Calculated properties

| formula | space group | case | functional | remark | result |
|---|---|---|---|---|---|
| Sn₆Fe₆Ti | No. 191 | neutral vacant tin site (site 1 of 3), 39-atom cell, from the pure elements | r2SCAN meta-GGA | not the ground state | formation energy E_f 1.98 eV |
| Nb2AsP | C2 | Si substituting for P (site 2 of 2), 1 in 9 | r2SCAN meta-GGA | - | cell length a 4.819 Å; cell length b 11.61 Å; c-axis lattice parameter 7.617 Å; average bond length at the dopant site (6 nearest neighbors) 2.596 Å; relative variation of the volume per atom 0.315 % |
| In2AlSb3 | P1 | Ge substituting for Al, 1 in 6 | GGA-PBEsol | - | cell length a 4.311 Å; cell length b 4.323 Å; c-axis lattice parameter 8.493 Å; average bond length at the dopant site (5 nearest neighbors) 2.920 Å; relative variation of the volume per atom 0.198 % |
| alpha-CdP₂ | - | gold on the cadmium site, 1 in 8 | r2SCAN+D4 | - | substitution energy 1.03 eV |